C (Fd-3m), Cd on C's site
functional: DD-RSH-CAM
shortest Cd–C bond length, q = -1: 1.89 Å
distance of the Cd atom from the lattice site, charge -1: 0.03 Å
shortest Cd–C bond length, q = -2: 1.90 Å
distance of the Cd atom from the lattice site, charge -2: 0.01 Å